compound & symmetry & theory & result \\
\hline
MgCd4O5 & I4/m & r2SCAN & formation energy -1.55 eV/atom \\
Hf2IrPdSnAs & R3m & r2SCAN & bulk modulus 153 GPa \\